Computed values

* Pb6S2SeTe3 (C2/m), (010) surface, 6.6 Å film: HSE06 calculated smallest direct gap 0.511 eV
* AgCu2Al (P4mm), (110) surface, 8.7 Å film: GAM (remark: doubtful: it includes the strain energy of another functional's geometry) surface energy 1.23 J/m2
* Y2IrNi3 (R-3m, rhombohedral), neutral V_Ir, 24 atoms per supercell: M11-L density of states within about 0.4 eV of the Fermi level 0.747 states/eV per atom
* MnFeNi6 (P4/mmm): SevenNet-l3i5 (machine-learned potential) energy of formation -0.09 eV/atom
* FeCo7 (P-6m2, hexagonal): HSE06 net moment 1.94 μB/atom
* Pb4Sn4Se2SbTe5 (Cm, monoclinic), widely separated impurity pair: SCAN+rVV10 calculated gap between filled and empty levels 0.000 eV
* L12 Ag3In, Ni_Ag, site fraction 1/24: rev-vdW-DF2 (remark: doubtful) density of states within about 0.4 eV of the Fermi level 0.350 states/eV per atom
* Bi3InS6 (P21/m, monoclinic), (010) surface, t_film = 6.0 Å: GGA-PBEsol surface energy 0.55 J/m2